MACE-MPA-0 (machine-learned potential) predicts that Ni5Ga4Al in No. 123 has a minimum optical phonon frequency ω_min at the Γ point (imaginary modes negative) of 68.40 cm-1.

PET-MAD-S 1.6 (machine-learned potential) predicts that HgGa2Po4 in No. 121 has a minimum optical phonon frequency ω_min at the Γ point (imaginary modes negative) of 37.68 cm-1.

PET-OMat-S (machine-learned potential) gives Mg13Mn in No. 12 (remark: not the ground state) a minimum optical phonon frequency ω_min at the Γ point (imaginary modes negative) of 80.60 cm-1.

PET-MAD-S 1.6 (machine-learned potential) predicts that Au3SnSb2 in I4/mmm has a minimum optical phonon frequency ω_min at the Γ point (imaginary modes negative) of 14.87 cm-1.

MACE-MPA-0 (machine-learned potential) gives MgVGe in P4/nmm a minimum optical phonon frequency ω_min at the Γ point (imaginary modes negative) of 80.03 cm-1.

DFT (PBEsol) predicts that Zr2NbAu in No. 123 has a minimum optical phonon frequency ω_min at the Γ point (imaginary modes negative) of 103.4 cm-1.

MACE-MPA-0 (machine-learned potential) predicts that V2Pt3Zn in P4/mmm has a minimum optical phonon frequency ω_min at the Γ point (imaginary modes negative) of 61.10 cm-1.

DFT (PBEsol) predicts that Ti5MoRu4 in P4/mmm has a minimum optical phonon frequency ω_min at the Γ point (imaginary modes negative) of 64.69 cm-1.

DFT (PBEsol) gives WRh8 in No. 139 a minimum optical phonon frequency ω_min at the Γ point (imaginary modes negative) of 139.2 cm-1.

EAM (force field) gives Pd5Al2 in No. 15 a minimum optical phonon frequency ω_min at the Γ point (imaginary modes negative) of 73.98 cm-1.

DFT (PBEsol) gives Ru4CuAl5 in No. 83 a minimum optical phonon frequency ω_min at the Γ point (imaginary modes negative) of 134.6 cm-1.

DFT (PBEsol) gives Sc2InGa2N5 in C2/m a minimum optical phonon frequency ω_min at the Γ point (imaginary modes negative) of -63.81 cm-1, a mean high-frequency relative permittivity of 9.322 and a directionally averaged long-wavelength refractive index of 3.053.

EAM (force field) gives MoCo2Al in No. 225 a minimum optical phonon frequency ω_min at the Γ point (imaginary modes negative) of 172.8 cm-1.

DFT (PBEsol) predicts that BaMgAuZn in No. 160 has a minimum optical phonon frequency ω_min at the Γ point (imaginary modes negative) of 57.82 cm-1.

PET-MAD-S 1.6 (machine-learned potential) gives SrCa2Au in No. 62 a minimum optical phonon frequency ω_min at the Γ point (imaginary modes negative) of 12.85 cm-1.

SevenNet-0 (machine-learned potential) gives InAl5 in P4/mmm a minimum optical phonon frequency ω_min at the Γ point (imaginary modes negative) of 13.20 cm-1.

MACE-MPA-0 (machine-learned potential) predicts that MnIr2Al4 in No. 166 has a minimum optical phonon frequency ω_min at the Γ point (imaginary modes negative) of 78.93 cm-1.

PET-OMat-S (machine-learned potential) predicts that LaYPdCu in F-43m has a minimum optical phonon frequency ω_min at the Γ point (imaginary modes negative) of 51.33 cm-1.

PET-OMat-S (machine-learned potential) gives W2Al5 in No. 127 a minimum optical phonon frequency ω_min at the Γ point (imaginary modes negative) of -68.23 cm-1.

DFT (PBEsol) predicts that YCo2Ge2 in No. 129 has a minimum optical phonon frequency ω_min at the Γ point (imaginary modes negative) of 84.27 cm-1.

r2SCAN meta-GGA gives MnFe2Ni in No. 187 (remark: doubtful) a minimum optical phonon frequency ω_min at the Γ point (imaginary modes negative) of -89.24 cm-1.

SevenNet-0 (machine-learned potential) gives Sc2Cu2Sn in Cmmm a minimum optical phonon frequency ω_min at the Γ point (imaginary modes negative) of 73.66 cm-1.

DFT (PBEsol) gives CaPtPdGa2 in No. 129 a minimum optical phonon frequency ω_min at the Γ point (imaginary modes negative) of 52.43 cm-1.

DFT (PBEsol) predicts that Zr2AlSi2 in No. 15 has a minimum optical phonon frequency ω_min at the Γ point (imaginary modes negative) of 132.5 cm-1.

MACE-MPA-0 (machine-learned potential) gives La6GeTe5 in No. 12 a minimum optical phonon frequency ω_min at the Γ point (imaginary modes negative) of 52.76 cm-1.

SevenNet-l3i5 (machine-learned potential) gives Mg5Pd4Sn in No. 123 a minimum optical phonon frequency ω_min at the Γ point (imaginary modes negative) of 35.49 cm-1.

PET-OMat-S (machine-learned potential) gives Zr2Sn in No. 140 a minimum optical phonon frequency ω_min at the Γ point (imaginary modes negative) of 57.94 cm-1.

MACE-MPA-0 (machine-learned potential) gives Rh2CoAl in No. 156 a minimum optical phonon frequency ω_min at the Γ point (imaginary modes negative) of 82.66 cm-1.

EAM (force field) gives Ti5Au2Al in No. 139 a minimum optical phonon frequency ω_min at the Γ point (imaginary modes negative) of 79.77 cm-1.

DFT (PBEsol) gives PdIn4 in No. 125 a minimum optical phonon frequency ω_min at the Γ point (imaginary modes negative) of 42.23 cm-1.

PET-MAD-S 1.6 (machine-learned potential) predicts that YZrZn2 in No. 225 has a minimum optical phonon frequency ω_min at the Γ point (imaginary modes negative) of 123.8 cm-1.

MACE-MPA-0 (machine-learned potential) gives Sc4SiTe3 in No. 139 a minimum optical phonon frequency ω_min at the Γ point (imaginary modes negative) of 58.15 cm-1.